First-principles data

At the HSE06+D3(BJ) level, Pt2SeS2Te (P1) (remark: doubtful: it includes the strain energy of another functional's geometry) shows an enthalpy of mixing ΔH_mix from the Cm end members Pt2Se3Te and Pt2S3Te of 3.136 meV/atom.